Task: estimate the r2SCAN ΔSCF on r2SCAN+rVV10 geometries result for a surface Zr atom (bonded to 6 O, and to N of the adsorbate; 1.4 Å below the adsorbate-free surface's top heavy atom; one of 2 alike) beside intact adsorbed Hf(NEtMe)4 on hydroxylated monoclinic ZrO2(-111), with 4.5 bridging OH per nm² (coverage 0.75 per nm²) (remark: its lab check passed, but had no case like this; its calibration, in a metal, may not carry over; at best metastable, as a reacted form is lower; a bond of the surface opens; less sure for a transition metal in a compound).
Answer: E_B(Zr 3d5/2) (adsorbate-free surface E_vac = 0, calibrated to one experimental line) 186.08 eV